First-principles data

Compound & Space group & System & expt. & Functional & Remark & net spin moment [μB/atom] \\
\hline
Co$_2$Fe$_3$Ni & C2/m, monoclinic & pressure: 9 GPa & - & r²SCAN & - & 1.99 \\
CoLa & P6$_3$/mmc, hexagonal & (0001) biaxial strain, ε = +0.5% & - & DFT-LDA & doubtful & 0.24 \\
AuIrMnV & Pmmm, orthorhombic & - & - & N12 & doubtful & 0.42 \\
CdFePt$_6$ & P4/mmm, tetragonal & - & - & rSCAN & - & 0.59 \\
Fe$_5$GaIn$_2$ & P4/mmm, tetragonal & - & - & GGA-PBEsol & - & 1.33 \\
Ni$_3$PdPt$_4$ & I4/mmm, tetragonal & - & - & GGA-PBEsol & doubtful & 0.46 \\
C$_2$Co$_3$Cu$_3$ & R32, rhombohedral & - & - & GGA-PBEsol & - & 0.13 \\
Au$_4$Mn & C2/m, monoclinic & - & Au4Mn (I4/m): saturation moment per atom = 0.83 μB (macroscopic magnetization) & r²SCAN & not the ground state & 0.00 \\
Fe$_2$InO & I4$_1$/amd, tetragonal & - & - & r²SCAN & not the ground state & 0.00 \\
Cl$_6$IrLiRb & P-31c, trigonal & - & - & HSE & - & 0.11 \\
IrNi5 & P-62m & at 4 GPa & - & HSE & - & 0.81 \\
CrFe$_3$Te$_4$ & P-43m, cubic & - & - & r²SCAN & - & 1.47 \\
Fe$_2$Pd$_7$ & P-31m, trigonal & - & - & OFR2 & - & 0.97 \\
CoO$_6$Pb$_2$Te & R-3, rhombohedral & ε = +3.6% along [0001], all other strain components zero & - & GGA-PBEsol & - & 0.30 \\
Cl$_2$F$_6$Os & R-3, rhombohedral & - & - & HSE12 & - & 0.22 \\
MnPd & P4/mmm, tetragonal & under biaxial strain of +3% in the (001) plane, other dimensions fixed & - & EV93 & not the ground state & 2.24 \\